Computed values

- CsMnTe₂ (#2), neutral Te vacancy (V_Te) (3-fold site), 32-atom supercell, elemental reference states: r2SCAN+rVV10 (remark: doubtful: it includes the strain energy of another functional's geometry) formation energy 1.2 eV
- AsIn₆N₅ (#157), neutral antisite As on the In sublattice (As_In) (site 2 of 3), 36-atom supercell, elemental reference states: r2SCAN formation energy 2.3 eV
- HfNbPtS6 (P3m1), neutral Pt-on-S antisite (site 6 of 6), 36-atom cell, from the pure elements: rMS-RPBEl (remark: doubtful: it includes the strain energy of another functional's geometry) formation energy 2.1 eV
- Ga₇P₆Sb (#160), neutral antisite Sb on the Ga sublattice (Sb_Ga) (site 4 of 7), 42-atom supercell, elemental reference states: r2SCAN+SOC (remark: doubtful: it includes the strain energy of another functional's geometry) formation energy 3.2 eV
- SrPt3P (C2/m), neutral Pt interstitial, 30-atom cell, from the pure elements: WC (remark: doubtful: it includes the strain energy of another functional's geometry) formation energy 0.8 eV
- In4GaAl2N7 (Cm), neutral Ga-on-In antisite (site 3 of 4), 28-atom cell, from the pure elements: PBEsol formation energy -1.1 eV
- I₆In₂RbY (#146), neutral I vacancy (V_I) (2-fold site), 30-atom supercell, elemental reference states: LDA (remark: doubtful: it includes the strain energy of another functional's geometry) formation energy 3.6 eV
- NaBiHf2O6 (R3), neutral O vacancy (2-fold site), 40-atom cell, from the pure elements: SevenNet-l3i5 (machine-learned potential) formation energy 5.4 eV
- C₅Ta₂WZr₂ (#12), neutral Zr vacancy (V_Zr), 30-atom supercell, elemental reference states: rev-vdW-DF2 (remark: doubtful: it includes the strain energy of another functional's geometry) formation energy 5.7 eV
- AgAu₂Pd₅ (#55), neutral Pd vacancy (V_Pd) (site 3 of 3), 32-atom supercell, elemental reference states: HSE06 (remark: doubtful: it includes the strain energy of another functional's geometry) formation energy 1.2 eV
- Ti3HfCN3 (Amm2), neutral C vacancy, 32-atom cell, from the pure elements: PET-MAD-S 1.6 (machine-learned potential) formation energy 1.6 eV
- Al8P5Sb3 (Amm2), neutral P interstitial, 32-atom cell, from the pure elements: PBEsol (remark: doubtful) formation energy 2.2 eV
- GeNi₄Si (#99), neutral Ni vacancy (V_Ni) (5-fold site), 24-atom supercell, elemental reference states: rSCAN (remark: doubtful: it includes the strain energy of another functional's geometry) formation energy 1.0 eV
- Co₂Sc₂Si (#12), neutral Co vacancy (V_Co), 35-atom supercell, elemental reference states: MACE-MPA-0 (machine-learned potential) formation energy 1.6 eV
- Cu14ZnIn (P4/mmm), neutral Cu vacancy (site 5 of 5), 32-atom cell, from the pure elements: SevenNet-0 (machine-learned potential) formation energy 0.7 eV
- MgAu6In (P-6m2), neutral Au interstitial, 24-atom cell, from the pure elements: r2SCAN formation energy 1.8 eV
- CaPt2 (P63/mmc), neutral Ca-on-Pt antisite (site 1 of 2), 36-atom cell, Pt-rich: r2SCAN+SOC (remark: doubtful: it includes the strain energy of another functional's geometry) formation energy 3.3 eV
- TaWS3Te (P1), neutral W-on-S antisite (site 5 of 6), 24-atom cell, from the pure elements: r2SCAN+rVV10 formation energy 4.5 eV
- Ga₂In₂S₃Se (#160), neutral S vacancy (V_S) (site 2 of 3), 32-atom supercell, elemental reference states: r2SCAN+D4 formation energy 2.6 eV
- Nb₃Rh (#123), neutral antisite Nb on the Rh sublattice (Nb_Rh), 32-atom host supercell, Nb-rich regime: r2SCAN formation energy -0.5 eV
- Ru₁₂Si₇Zr₂ (#174), neutral Ru vacancy (V_Ru) (5-fold site), 42-atom supercell, elemental reference states: HSE06 (remark: doubtful: it includes the strain energy of another functional's geometry) formation energy 1.7 eV
- CaGa₃Pt₄Sr₂ (#115), neutral Pt vacancy (V_Pt) (site 1 of 3), 30-atom supercell, elemental reference states: HSE06 (remark: doubtful: it includes the strain energy of another functional's geometry) formation energy 1.7 eV
- CoMnP₆ (#12), neutral native P interstitial (Pᵢ), 32-atom supercell, elemental reference states: MACE-MPA-0 (machine-learned potential) formation energy 0.4 eV
- CGe₅Si₆ (#6), neutral Ge vacancy (V_Ge) (site 5 of 5), 24-atom supercell, elemental reference states: rev-vdW-DF2 formation energy 1.9 eV